PBEsol gives the (110) Hf$_5$RuRh$_4$ surface (No. 123) (7.0 Å thick layer) a D(E) averaged from about 0.2 eV below to about 0.2 eV above E$_F$ of 0.577 states/eV per atom.
PBEsol gives the (100) UIr$_2$Si$_2$ surface (No. 129) (4.1 Å thick layer) (remark: not the ground state) a D(E) averaged from about 0.2 eV below to about 0.2 eV above E$_F$ of 1.379 states/eV per atom, a spin polarisation near the Fermi level of 66.65 % and a largest atomic spin magnetic moment of 1.568 Bohr magnetons.